Compound  Case  Functional  Remark  ⁶⁷Zn Fermi contact coupling constant [MHz]  ⁶⁷Zn HFC tensor principal value of least magnitude [MHz]  Principal value of A(⁶⁷Zn) with the second-largest magnitude [MHz]  Principal ⁶⁷Zn hyperfine coupling constant of largest magnitude [MHz]
amorphous InGaZnO4  Zn atom (neighbours O at 1.97, 2.06, 2.07, 2.15 and 2.30 Å; H at 2.00 Å; nearest metal Zn at 2.73 Å; 2.0 Å from the defect) at interstitial H (charge 0; as H on metal; nearest metals Zn at 1.7 Å, Zn at 2.0 Å, Ga at 2.7 Å, Zn at 2.9 Å and In at 3.2 Å)  HSE06 on r²SCAN geometries  a learned potential made the glass; the isotropic part lacks core polarization; this form is never the stable one in HSE06  -19.6  -12.6  -22.9  -23.4